compound; symmetry; case; measured; functional; remark; result
Ti3NbGe8; C222; neutral titanium vacancy (site 2 of 2), 24-site supercell, all Δμ = 0 relative to the elemental phases; -; r2SCAN+SOC; doubtful: it includes the strain energy of another functional's geometry; formation energy E_f 3.26 eV
KLaS2; R-3m; (11-20) slab, 4.2 Å thin film; -; DFT-PBEsol; -; surface energy 0.59 J/m^2
Zr2Sn; Pnma; -; -; DFT-HSE06; -; average DOS within approximately ±0.4 eV of the Fermi level 0.641 states/eV per atom
Ru2Ni2Cu; I4/mmm; (110) surface, 7.4 Å film; -; LDA (VWN); -; calculated E_gap 0.00 eV
chalcopyrite CuGaTe2; -; arsenic at the copper position, 1 of 8 replaced; undoped CuGaTe2 (chalcopyrite, I-42d): band gap = 1.24 eV (direct); DFT-r2SCAN; -; "calculated widest band gap in the vicinity of the Fermi level 0.659 eV; calculated HOMO-LUMO gap 0.659 eV"
LaCu2Sb2; Cmme; Pb substituting for Sb (5-fold site), 1 in 12; -; PET-OMAD-S (machine-learned potential); -; substitutional energy 0.58 eV
Ni6In2N; P4/mmm; neutral interstitial hydrogen atom, 36-site supercell, all Δμ = 0 relative to the elemental phases; -; DFT-r2SCAN; -; formation energy E_f -0.47 eV
KRbAl2As2O; P-1; -; -; DFT-HSE06; -; calculated E_gap 2.65 eV
NiCu3; C2/m; neutral copper vacancy (site 3 of 3), 32-atom supercell, Cu-rich conditions; -; DFT-HSE06; doubtful: it includes the strain energy of another functional's geometry; formation energy E_f 1.25 eV
Ti3AuC; Pm-3m; neutral carbon vacancy, 40-site supercell, all Δμ = 0 relative to the elemental phases; -; DFT-PBEsol; doubtful; formation energy E_f 2.53 eV
NpSn3; P4/mmm; calcium at the neptunium position, 1 of 8 replaced; -; DFT-PBEsol; -; "average DOS within approximately ±0.4 eV of the Fermi level 1.621 states/eV per atom; spin polarization around the Fermi energy 11.10 %; cell spin magnetic moment 4.18 μ_B; maximum spin magnetic moment on a single atom 3.714 μ_B"
orthorhombic CuGeO3; Pmma; Pb substituting for Ge, 1 in 8; -; r2SCAN+D3(BJ); "not the ground state; doubtful"; cell spin magnetic moment 8 μ_B